Simulation summary

hybrid DFT (HSE06) gives interstitial H near the interface of SiO2 on relaxed Si0.25Ge0.75(001) (Si₀.₂₅Ge₀.₇₅, 0.6 Å from interface 2, bonding to Si: 2 at charge +1, 1 at charge -1) (remark: one site in one model; one charge is only metastable; its rebonding leaves an atom further out short of a bond; this method missed its lab check) a transition level above valence band of Si0.25Ge0.75 (0/-1) of -0.04 eV, a transition level below conduction band of Si0.25Ge0.75 (0/-1) of 0.87 eV, a transition level above valence band of amorphous SiO2 (0/-1) of 4.34 eV and a transition level below conduction band of amorphous SiO2 (0/-1) of 3.13 eV.